Computed values

SrPb2BaHF7 (Amm2)
functional: PBE
remark: doubtful
hole mass (harmonic mean over directions): 4.478 m_e

tetradymite (Bi2Te2S) (R-3m)
functional: r2SCAN+D3(BJ)
hole mass (harmonic mean over directions): 0.197 m_e

2H-MoTe2 (P63/mmc), sheet, layer number N = 1
functional: LDA (VWN)
hole mass (harmonic mean over directions): 0.697 m_e

In4TeSeS2 (Cm)
functional: r2SCAN+D3(BJ)
hole mass (harmonic mean over directions): 0.313 m_e